formula & space group & theory & remark & formation energy referenced to the Amm2 phases of Ga$_{4}$P$_{3}$As and Ga$_{4}$N$_{3}$As [meV/atom] \\
\hline
Ga4P2NAs & Ima2 & PBE & doubtful: it includes the strain energy of another functional's geometry & 70.43 \\